First-principles data

clean monoclinic HfO$_{2}$($\bar{1}$11) slab, N atom (bonded to H, N and C) of intact adsorbed benzotriazole, adsorbed at a surface density of 0.76 × 10¹⁴ per cm² by HSE06 ΔSCF on r2SCAN+rVV10 geometries (remark: not checked against measurements; at best metastable, as a reacted form is lower) → core-level N 1s binding-energy shift (relative to N bonded to H, C and N in gaseous benzotriazole) 0.84 eV